DFT results

Compound; Symmetry; System; Functional; Remark; Result
PtCoGe; -; thin (010)-oriented layer, about 9 Å thick (on the ordered crystal's own axes), with Ru for the outermost Co; HSE06 hybrid DFT; doubtful; WF 4.75 eV
Ta10Nb3; P-1; (010) surface, 16.2 Å film; r2SCAN meta-GGA; -; DOS near EF (about ±0.2 eV) 1.258 states/eV per atom
Tl2SnF2Br2Cl2; C2/m, No. 12; -; r2SCANh; doubtful: it includes the strain energy of another functional's geometry; formation energy referenced to the C2/m phases of Tl2SnF2Cl4 and Tl2SnF2Br4 -1.713 meV per atom
delafossite ScCuO2; R-3m; Fe substituting for Cu, 1 in 7; r2SCAN meta-GGA; -; "net spin magnetisation per cell 3 μ_B; largest local magnetic moment (spin contribution) 2.815 μ_B"
Ti3C2O; C2/m; -; DFT (PBEsol); -; V/N 9.8 Å³/atom
ScOCl; -; I(Cl) defect in a sheet, 1 in 8; HISS; -; "calculated largest Eg near the Fermi energy 5.248 eV; calculated electronic gap between occupied and empty levels 5.248 eV"
breyite (CaSiO3); P-1, No. 2; Zr(Ca) defect (site 2 of 3), 1 in 6; r2SCAN meta-GGA; -; net spin magnetisation per cell 1.999 μ_B
ordered CdS0.6Te0.4 (100); Imm2, No. 44; 8.6 Å film; r2SCAN meta-GGA; -; ionization energy 5.96 eV